First-principles data

Calculations on NaYBi6 [P4/mmm] (at 1.5 GPa) with RPBE yield a calculated energy gap of 0.00 eV.
Calculations on monoclinic YInSc2Al2N6 [C2] (-1.6% [010] uniaxial strain) with DFT-PBE yield a total energy per atom referenced to zero strain of 3.142 meV/atom and a uniaxial normal stress (compression negative) of -5.337 GPa.
With PBEsol+D3(BJ), we obtain for monoclinic Zn2GaAl3O8 [Cm] a calculated minimum direct energy gap of 2.231 eV.
With LDA (VWN), we obtain for C14 HfFe2 [P63/mmc] (P = 15 GPa) an average DOS within approximately ±0.4 eV of the Fermi level of 1.302 states/eV per atom, a spin polarization near EF of -11.29 % and a largest single-site spin moment (m_max) of 0.907 μB.
Calculations on orthorhombic Pt2GePb [Pmn21] with PET-OMat-S (machine-learned potential) yield a volume of 19.4 Å3/atom.
Calculations on tetragonal Sr2PbTi3O9 [P4/mmm] (-1% (001) biaxial strain) with DFT-r2SCAN yield a calculated energy gap of 2.29 eV.
Calculations on perovskite europium titanate [Pm-3m] (-1.2% (110) biaxial strain) with DFT-PBEsol (remark: doubtful) yield an average DOS within approximately ±0.2 eV of the Fermi level of 0.731 states/eV per atom and a spin polarization near EF of 74.01 %.
With rev-vdW-DF2, we obtain for tetragonal Cu2CdSnO4 [I4mm] (P = 15 GPa) an average DOS within approximately ±0.2 eV of the Fermi level of 0.384 states/eV per atom.
With DFT-PBE, we obtain for hexagonal NbC (niobium carbide) [P-6m2] an average DOS within approximately ±0.2 eV of the Fermi level of 0.834 states/eV per atom and a mean Fermi speed of 3.594 10⁵ m/s.
Calculations on orthorhombic GeSi7 [Amm2] (-0.5% (100) biaxial strain) with PET-MAD-S 1.6 (machine-learned potential) yield a total energy per atom referenced to zero strain of 0.569 meV/atom and a mean in-plane stress σ∥ (positive = tensile) of -0.912 GPa.
Calculations on cubic KNaZn2F6 [Fm-3m] (+1.5% [001] uniaxial strain) with HSE06@PBE yield a calculated energy gap of 5.82 eV.
With DFT-PBE, we obtain for hexagonal MgFe3B2 [P6422] an E_form of -0.24 eV/atom.
Calculations on CdInGaO4 [Imma] with DFT (LDA) (remark: doubtful) yield a mh* (harmonic average over directions) of 1.631 mₑ.
With DFT-r2SCAN, we obtain for GaB2N2P [P3m1] a volume of 9.8 Å3/atom.
Calculations on trigonal In2PAs [P3m1] with DFT-PBE yield a lattice parameter along the a axis of 4.284 angstrom, a unit-cell parameter c of 7.041 angstrom, a crystal density of 4.979 g/cc and a mean nearest-neighbor separation of 2.608 angstrom.
With DFT (LDA), we obtain for rock-salt hafnium nitride [Fm-3m] an average DOS within approximately ±0.2 eV of the Fermi level of 0.291 states/eV per atom and a mean Fermi speed of 11.29 10⁵ m/s.
Calculations on orthorhombic Cu2FeSnS4 (CFTS) [Fmm2] (under biaxial strain of +3% in the (001) plane, other dimensions fixed) with DFT-PBE (remark: doubtful) yield a total energy per atom referenced to zero strain of 15.42 meV/atom.
With DFT (LDA), we obtain for a 2D sheet of LiBiBr4 (under an in-plane biaxial strain of +1%) a VBM depth below vacuum of 7.44 eV.
Calculations on orthorhombic NbCr2Si6 [C222] (under biaxial strain of +2% in the (001) plane, other dimensions fixed) with PET-MAD-S 1.6 (machine-learned potential) yield a total energy per atom referenced to zero strain of 12.53 meV/atom and a mean in-plane stress σ∥ (positive = tensile) of 7.511 GPa.
With DFT-PBEsol, we obtain for TaTi2Co6 [C222] an average DOS within approximately ±0.2 eV of the Fermi level of 1.156 states/eV per atom, a spin polarization near EF of -70.62 % and a largest single-site spin moment (m_max) of 0.703 μB.
Calculations on bcc molybdenum with rev-vdW-DF2 yield an average DOS within approximately ±0.2 eV of the Fermi level of 0.631 states/eV per atom, a mean Fermi speed of 7.897 10⁵ m/s, a Voigt–Reuss–Hill shear modulus of 119.0 GPa, a modulus of elasticity (Hill average) of 310.6 GPa, an elastic modulus C11 of 472.5 GPa and an elastic modulus C12 of 163.3 GPa. As measured, Mo (Im-3m) has a shear modulus of 125 GPa (bcc, polycrystal), a Young's modulus of 331 GPa (wire filament), a C11 of 441 GPa (bcc, single crystal, 300 K, adiabatic) and a C12 of 176 GPa (bcc, single crystal, 298 K).
With PET-OMat-S (machine-learned potential), we obtain for MnP-type NiSi [Pnma] (+0.8% biaxial strain in the (001) plane) a total energy per atom referenced to zero strain of 1.175 meV/atom and a mean in-plane stress σ∥ (positive = tensile) of 1.929 GPa.
Calculations on tetragonal SnSi4C5 [I-4] with GFN1-xTB (tight binding) yield a volume of 11.6 Å3/atom.
With DFT-PBEsol, we obtain for orthorhombic ZrTiO4 (zirconium titanate) [Pmn21] (under biaxial strain of +2% in the (001) plane, other dimensions fixed) a total energy per atom referenced to zero strain of 11.38 meV/atom and a mean in-plane stress σ∥ (positive = tensile) of 4.962 GPa.
With DFT (LDA), we obtain for tetragonal lead titanate [P4mm] (+0.8% (110) biaxial strain) a mh* (harmonic average over directions) of 0.446 mₑ, a total energy per atom referenced to zero strain of 1.075 meV/atom and a mean in-plane stress σ∥ (positive = tensile) of 1.753 GPa.
With DFT-r2SCAN, we obtain for tetragonal B2NAs [P-4m2] (-1% (110) biaxial strain) a strain perpendicular to the (110) plane of 0.517 %.
Calculations on trigonal AgCuCl2 [P3m1] with GFN1-xTB (tight binding) yield a lowest zone-center optical phonon frequency (negative if imaginary) of 40.93 cm-1.
Calculations on SnGe3 [P-4m2] (-1% biaxial strain in the (100) plane) with optB88-vdW yield an average DOS within approximately ±0.2 eV of the Fermi level of 0.077 states/eV per atom, a total energy per atom referenced to zero strain of 1.851 meV/atom and a mean in-plane stress σ∥ (positive = tensile) of -1.111 GPa.
Calculations on tetragonal Mn3BN3 [P4/mmm] with DFT-r2SCAN yield an average DOS within approximately ±0.2 eV of the Fermi level of 0.318 states/eV per atom, a spin polarization near EF of 50.41 % and a largest single-site spin moment (m_max) of 3.749 μB.
Calculations on monoclinic Al2TaNbO8 [Cm] (under biaxial strain of +3.6% in the (001) plane, other dimensions fixed) with DFT-PBEsol yield an electron effective mass m* of 1.70 mₑ.
Calculations on orthorhombic MgAg2 [Immm] (-1.5% [001] uniaxial strain) with PET-MAD-S 1.6 (machine-learned potential) yield a volume of 17.7 Å3/atom.
With rev-vdW-DF2, we obtain for trigonal CdSiAsI [P3m1] a volume of 31.4 Å3/atom.